Calculated properties

Task: estimate the DFT (r2SCAN) result for PbZrO3 in Pm-3m (on the lattice of PbTiO3).
Answer: hole mass (harmonic mean over directions) 0.405 m_e